DFT results

1. monoclinic ZrO₂ in #14, Ta_Zr-Sr_Zr, most favourable atomic arrangement for each defect charge: HSE06 (remark: not checked against measurements) relaxation volume at charge -1, Fermi level at the top of the valence band 8.5 Å^3, relaxation volume of the defect with charge -1, electron chemical potential at the CBM 9.1 Å^3, biaxial strain coefficient of the formation energy ((001) plane, tensile strain positive) in charge state -1, Fermi energy at the valence-band maximum -202 meV/%, dE_f/dε (uniaxial stress ∥ [100], tensile ε > 0, q = -1, E_F = E_VBM) -90 meV/%
2. free-standing Hf₀.₅Zr₀.₅O₂ slab (parent phase: polar orthorhombic Pca21, orientation: (010), cation layers: 6), polar axis: c, ordering: alternate Hf and Zr planes, adsorbate loading per face: 3 H₂O per 27 Å²: r²SCAN on r²SCAN+rVV10 geometries (remark: the same calculation in r2SCAN+rVV10 missed its lab check) surface formation energy (mean of both faces, relative to the crystal and free H2O at 0 K) -0.52 J/m2
3. an O vacancy with added NH near the interface of SiO2 on the polar faces of 4H-SiC, 0.9 Å into the amorphous SiO2 from interface 1, the Si face, (0001), of 4H-SiC against SiO2: HSE06 (remark: one site in one model) total spin moment in charge state 0 0.00 Bohr magnetons
4. amorphous gallium-zinc oxide (1:2 Ga:Zn), O atom (bonded to 1 Ga and 2 Zn at 1.80 to 1.95 Å), quenched structure 7, no defects: LAK on r²SCAN geometries (remark: such values missed their lab check; a learned potential made the glass) ¹⁷O quadrupole coupling C_Q (eQV_zz/h) 4.55 MHz
5. amorphous indium-zinc oxide (1:3 In:Zn), O atom (bonded to 4 Zn; 2.81 Å from the defect) at an O vacancy holding two H (charge +2; as one H on metal and a hydroxyl; the missing O was bonded to 4 Zn; nearest metals Zn at 1.9 Å, Zn at 1.9 Å, Zn at 2.1 Å, Zn at 3.2 Å and Zn at 3.4 Å): HSE06 on r²SCAN geometries (remark: such values missed their lab check; a learned potential made the glass) ¹⁷O quadrupole coupling C_Q (eQV_zz/h) -2.80 MHz
6. gas-phase formation of TaH₄I and HI from TaH₃I₂ and H₂ by protonolysis: r²SCAN-D4//ωB97X-D3(BJ) (remark: the same calculation in ωB97M-V missed its lab check on transition metals' reaction enthalpies) enthalpy change of the reaction at 298 K 188.2 kJ mol⁻¹
7. Rh(EtCp)(CO)2 adsorbed on Rh(111) precovered with 7.6 CO per nm², 1.57 nm² cell: r²SCAN+rVV10//rev-vdW-DF2 (remark: the same calculation in rev-vdW-DF2 missed its lab check on clean surfaces; it may split as it lands; the slab's lower magnetic state isn't used) ΔE_ads relative to the clean surface (positive = weaker adsorption) 0.34 eV
8. aluminum antimonide AlSb in #216, Al recoil, [-1 0.15 0.55] recoil in a 144-atom cell at 0 K, 4-fold Sb coordination, launched 46° from the vector to a bonded neighbour, initial line of flight passing 1.2 Å from the Sb atom 5.0 Å ahead: r²SCAN molecular dynamics (remark: not checked against measurements; from the kinematics of one head-on collision with a free atom) E_min of H ions to transfer E_d (any surviving defect) 142 eV, E_min of He ions to transfer E_d (any surviving defect) 43.8 eV, E_min of B ions to transfer E_d (any surviving defect) 24.1 eV, E_min of F ions to transfer E_d (any surviving defect) 20.3 eV, E_min of Ar ions to transfer E_d (any surviving defect) 20.5 eV, E_min of As ions to transfer E_d (any surviving defect) 25.3 eV
9. HfSiO₄ in #141, Ni_Hf defect: r²SCAN with HSE06 band edges (remark: such peaks were too low in GaN; this method missed its lab check on levels) luminescence band maximum for radiative capture of an electron by the defect with charge -1 4.30 eV
10. MgO(111) hydroxylated to 13.1 bridging OH per nm², band of the O-H stretch of weakly hydrogen-bonded OH bonded to Hf and three Mg (the higher in wavenumber of 2 such; one mode per cell) at the reacting site after the step O-H* + Hf(NMe2)4 → O-Hf(NMe2)3* + HNMe2, computational cell 0.9 nm² in area: PBEsol (remark: not checked against measurements; the product may have lower forms; rough, from few k-points) IR intensity per cell summed over both in-plane directions 74 km/mol
11. barium titanium oxide BaTiO₃ in #99, (001) surface, tetragonal perovskite structure, 16.5 Å slab, relaxed in the 1×1 cell, cut between atomic planes 1.97 Å apart, with O outermost on one side and Ba on the other, on the side cut with O outermost, for the outermost O atom: r2SCAN (remark: in r2SCAN the structure is unstable, or nearly so, even before it's strained; may depend on the slab's thickness) outward displacement from the ideal bulk position -0.08 Å, in-plane displacement from the bulk position 0.12 Å, q_Bader -1.18 e, shortest O-Ti interatomic distance 1.844 Å
12. non-polar orthorhombic (Pbcn) Hf0.5Zr0.5O2 with Ge on 3.12% of the cation sites and Ti on 3.12% of the cation sites, stress-free, one quasi-random Hf15Zr15GeTiO64 cell: PBEsol (remark: not checked against measurements) shortest edge length of the pseudo-cubic unit cell 4.926 Å, intermediate edge length of the pseudocubic cell 5.167 Å, longest cell edge in the pseudocubic setting 5.653 Å
13. tantalum nitride Ta₂N in #164, freestanding 0.7 nm (011̄1) film, 9 atomic layers thick, Ta surface and N subsurface layers on each side, 0.18 Å apart before relaxation: PBEsol on rescaled r²SCAN geometries (remark: this method missed its lab check on elements' work functions) Φ 3.89 eV
14. (101) surface of α-cristobalite SiO₂ bearing 2.4 trimethylsiloxy and 2.4 OH groups per square nanometer, C atom (in a molecule with no bond to the surface; bonded to 2 H and 2 C; one of 2 alike) of intact adsorbed 3-hexyne, coverage = 0.61/nm2: r²SCAN+rVV10 (remark: one of several forms of this termination; at best metastable, as a reacted form is lower) length of the C–H bond 1.10 Å, minimum bond distance r_min(C–C) 1.46 Å, max. C-C bond distance 1.53 Å, height above the topmost non-hydrogen atom of the adsorbate-free surface -0.1 Å
15. gallium nitride GaN in #216, tensile loading in the [100] direction, uniaxial stress state: HSE06 on r²SCAN geometries (remark: past the first instability in r2SCAN; on a coarse k-mesh that may miss the band edges) bandgap at the r2SCAN peak stress 0.00 eV
16. non-crystalline Ga₂O₃, Ga atom (bonded to 5 O; 2.38 Å from the defect) at interstitial H (charge -1; as a hydroxyl; nearest metals Ga at 2.4 Å, Ga at 2.4 Å, Ga at 2.5 Å, Ga at 3.0 Å and Ga at 3.2 Å): r2SCAN (remark: not checked against measurements; a learned potential made the glass; metals trap two of the electrons; without the cell's charged background, about 0.2 eV higher per unit of positive charge; with the core hole its sign may differ) initial-state Ga 1s core-level binding energy shift relative to the Ga average in the defect-free film 0.06 eV, initial-state Ga 1s core-level binding energy shift relative to the same atom in the defect-free structure 0.27 eV